Simulation summary

| Crystal | Space group | System | Method | Result |
|---|---|---|---|---|
| pyroxene-type GaBiO3 | - | - | hybrid DFT (HSE06) | theoretical electronic band gap 3.15 eV |
| CaHSI | P63mc, #186 | - | r2SCAN+rVV10 | ρ 3.08 g/cc; formation energy with respect to competing phases 15 meV atom⁻¹; cohesive energy 3.63 eV per atom |
| TiLiF4 | I41md, #109 | - | r2SCAN+rVV10 | transport spin polarization for the optimal current direction 0.0 %; maximum altermagnetic splitting ΔE_max 0.00 eV; average altermagnetic (AM) splitting of opposite-spin bands 0.000 eV; energy of the lowest non-altermagnetic order relative to the lowest altermagnetic order -14.8 meV per magnetic atom |
| CaKSb | P63/mmc, #194 | - | DFT (r2SCAN) | magnetic moment per atom 0.00 μB per atom |
| RbInBr4 | I41/a | - | r2SCAN+rVV10 | average volume per atom 36.6 A^3/atom |
| CrV3Se4 | P2/m | - | hybrid DFT (HSE06) | theoretical E_g (direct) 1.17 eV |
| Ga4PtLa | Cmcm, #63 | no spin | DFT (r2SCAN) | bulk elastic modulus 90 GPa |
| MoLaN2H | P4/mmm, #123 | - | DFT (r2SCAN) | magnetic moment per atom 0.00 μB per atom |
| BiYO2I2 | P4mm, #99 | - | r2SCAN+rVV10 | average volume per atom 24.1 A^3/atom |
| Cu2MgCaAs2 | P4/nmm, #129 | - | DFT (r2SCAN) | electron effective mass m* 0.80 mₑ |
| ScBiSe3 | P2/m, #10 | - | r2SCAN+rVV10 | magnetic moment per atom 0.00 μB per atom |
| RuCrLaKO6 | F-43m, #216 | - | DFT (r2SCAN) | maximum local magnetic moment 2.11 Bohr magnetons; magnetisation μ_0M 0.00 T; ferromagnetic stabilization energy relative to the lowest competing magnetic order -340 meV per magnetic atom |
| CoSrGeO4 | Cc, #9 | - | r2SCAN+U | magnetic moment per atom 0.00 μB per atom |
| La2OCl4 | P21/m | no spin | r2SCAN+rVV10 | average volume per atom 22.2 A^3/atom |
| NiCuRbF6 | F-43m, #216 | - | DFT (r2SCAN) | E_form -2.19 eV per atom |
| LuNiB4 | Cmmm | - | DFT (PBE) | average volume per atom 9.3 A^3/atom |